Calculated properties

Within r2SCAN, Hf4SiN3 (P63/mmc) is found to have a CIE L* of 86, a CIE a* of 0.00, a CIELAB yellow-blue coordinate b* of -1 and a CIELAB chroma C* of 1.
Within r2SCAN, Al3Ni3ZrSc2 (Amm2, #38) is found to have a CIE L* of 81, a CIE a* of -2, a CIELAB yellow-blue coordinate b* of 2 and a CIELAB chroma C* of 3.